First-principles data

| compound | space group | method | bulk modulus [GPa] |
|---|---|---|---|
| Ti₄C₂SbAs | P-6m2 | PET-OMat-S (machine-learned potential) | 146 |